Simulation summary

With r²SCAN+rVV10, we obtain for Ca2Cu6P5 (I4/mmm, tetragonal) a compression modulus of 110 GPa.
Calculations on PdTl2As (R3m, rhombohedral) with DFT (r2SCAN) yield a compression modulus of 34 GPa.
With hybrid DFT (HSE06), we obtain for SrSnN2 (Pna21) a calculated E_g^dir of 2.47 eV, a calculated E_gap with SO coupling of 2.47 eV, a calculated density of 5.44 g/cm^3 and an energy relative to the most stable decomposition products of 51 meV/atom.
With derived from a search for surface states (r²SCAN), we obtain for LaTiO2N (I212121, orthorhombic) (remark: may differ on a face or cut of like energy) a surface-to-bulk band gap ratio (semilocal DFT) of 97 %.
With DFT (r2SCAN), we obtain for Ca2PI (R-3m, rhombohedral) a calculated density of 3.32 g/cm^3, an energy relative to the most stable decomposition products of -61 meV/atom and a cohesive energy per atom of 3.84 eV/atom.
Calculations on CaGeN (R-3m, rhombohedral) with DFT (r2SCAN) yield a total magnetic moment per atom of 0.00 Bohr magnetons per atom.
With DFT (r2SCAN), we obtain for Sr3CdO (P4/mmm) a largest site-resolved magnetic moment of 0.19 μ_B, a J_s of 0.00 T, a magnitude of the spin polarization at the Fermi level of 0.00 % and a ferromagnetic stabilization energy relative to the lowest competing magnetic order of -18 meV per magnetic atom.
With DFT (r2SCAN), we obtain for Hf2Ta3Si4 (P41212) a total magnetic moment per atom of 0.00 Bohr magnetons per atom.
Calculations on La2Sn3O9 (P63/mmc, hexagonal) with hybrid DFT (HSE06) yield a calculated band gap E_g of 3.42 eV.
Calculations on Cd2SeS (P3m1) with hybrid DFT (HSE06) yield a calculated band gap E_g of 1.73 eV.
With GW (G0W0 from r²SCAN), we obtain for Cs2Ti4O9 (C2/m) (start: r²SCAN) a calculated band gap E_g of 5.29 eV.
Calculations on FePd4 (231) (I4/m, tetragonal) with DFT (r2SCAN) yield a surface formation energy of 1.71 J m-2.